[HSE06 on r2SCAN geometries] amorphous InGaZnO4 of low density (5.24 g/cm³), O atom (bonded to 2 Ga and 1 Zn; 3.72 Å from the defect) at interstitial H (charge +1; as a hydroxyl; nearest metals In at 2.6 Å, Zn at 2.7 Å, Zn at 2.7 Å, Zn at 2.7 Å and Ga at 3.3 Å) (remark: such values missed their lab check; a learned potential made the glass): NQCC C_Q for ¹⁷O = 5.60 MHz